DFT results

1. AgIrCl6 [C2]: r²SCAN+rVV10 field gradient Vzz (Ag) 1.15 ×10²¹ V/m², field gradient Vzz (Ir) 3.00 ×10²¹ V/m², field gradient's asymmetry (Ir) 0.56, quadrupole coupling size (Ir) 59.2 MHz, highest NQR line (Ir) 31.1 MHz
2. La11Au4Al9 [Cmmm]: r²SCAN field gradient Vzz (Au) 38.1 ×10²¹ V/m², field gradient's asymmetry (Au) 0.36, quadrupole coupling size (Au) 504 MHz, highest NQR line (Au) 257 MHz
3. tetragonal intermetallic CuAuGa [P4<sub>2</sub>/mmc]: r²SCAN field gradient Vzz (Au) 32.3 ×10²¹ V/m², field gradient's asymmetry (Au) 0.28
4. rhombohedral barium scandium oxide Ba<sub>3</sub>Sc<sub>4</sub>O<sub>9</sub> [R-3m], Mg<sub>Sc</sub>, 6c site at fractional coordinates (0, 0, 0.28), growth optimized for forming this defect: r²SCAN with HSE06 band edges formation energy with Fermi level in mid gap -0.39 eV
5. Li8PbO6 [R-3], holes: HSE06 + spin-orbit coupling Seebeck coefficient at 900 K (doping 1e+18 per cm³) 883 μV/K, Seebeck coefficient at 900 K (doping 1e+19 per cm³) 685 μV/K, Seebeck coefficient at 900 K (doping 1e+20 per cm³) 487 μV/K, Seebeck coefficient at 900 K (doping 1e+21 per cm³) 288 μV/K
6. Ho2Be2SiO7 [P-421m]: r²SCAN (remark: signs depend on the cell's orientation) ions' part of the Pockels coefficient (r41) -0.10 pm/V, ions' part of the Pockels coefficient (r63) 0.01 pm/V
7. tetragonal intermetallic CoRhPt<sub>2</sub> [P4mm]: r²SCAN field gradient Vzz (Rh) 0.17 ×10²¹ V/m²
8. LaTa2Co9 [R-3m]: r²SCAN + spin-orbit coupling orbital moments (spins along c, La) -0.025 μB, orbital moments (spins along c, Ta) 0.001 μB, orbital moments (spins along a, La) -0.025 μB
9. CsAcHgTe3 [Cmcm]: r²SCAN+rVV10 quadrupole coupling size (Hg) 159 MHz, highest NQR line (Hg) 80.9 MHz, field gradient's asymmetry (Ac) 0.04
10. orthorhombic cobalt aluminum boride Co<sub>2</sub>AlB<sub>2</sub> [Cmmm]: r²SCAN + spin-orbit coupling magnetic anisotropy energy 0.016 meV per magnetic atom
11. NaAlH2 [Pm]: r²SCAN shifted to the HSE06 gap direct absorption at 589 nm 21 per μm
12. rhombohedral gadolinium gold aluminum germanide GdAuAl<sub>4</sub>Ge<sub>2</sub> [R-3m]: r²SCAN quadrupole coupling size (Au) 93.3 MHz, highest NQR line (Au) 46.6 MHz